DFT results

According to r2SCAN, the Σ29 (423)[11-2] symmetric tilt grain boundary in bcc W (remark: not checked against measurements) has a W$_{sep}$ (to plain, relaxed crystal faces) of 5.14 J/m2 and a single-crystal cleavage work parallel to the boundary planes of 7.84 J/m2.
At the r2SCAN level, a (11$\bar{2}$6) twin boundary in MoP with the WC structure (remark: not checked against measurements) shows a W$_{sep}$ (to plain, relaxed crystal faces) of 3.45 J/m2 and a single-crystal cleavage work parallel to the boundary planes of 5.42 J/m2.
At the r2SCAN level, the Σ55 (756)[11-2] symmetric tilt grain boundary in fcc Al (remark: not checked against measurements) shows a W$_{sep}$ (to plain, relaxed crystal faces) of 1.46 J/m2 and a single-crystal cleavage work parallel to the boundary planes of 2.01 J/m2.
At the r2SCAN level, the Σ17 (223)[1$\bar{1}$0] symmetric tilt boundary of a rock-salt HfN bicrystal (remark: not checked against measurements; a lower structure may exist; may depend on the cell's size) shows a W$_{sep}$ (to plain, relaxed crystal faces) of 3.39 J/m2.
At the r2SCAN level, the Σ31 (651)[-111] symmetric tilt grain boundary in bcc Nb (remark: not checked against measurements; may depend on the cell's size) shows a W$_{sep}$ (to plain, relaxed crystal faces) of 3.87 J/m2.
At the r2SCAN level, the Σ11 (332)[1-10] symmetric tilt grain boundary in diamond-cubic C (remark: not checked against measurements) shows a W$_{sep}$ (to plain, relaxed crystal faces) of 10.80 J/m2 and a single-crystal cleavage work parallel to the boundary planes of 13.17 J/m2.
According to r2SCAN, the Σ19 (532)[-111] symmetric tilt grain boundary in rock-salt TiN (remark: not checked against measurements) has a W$_{sep}$ (to plain, relaxed crystal faces) of 3.31 J/m2 and a single-crystal cleavage work parallel to the boundary planes of 5.90 J/m2.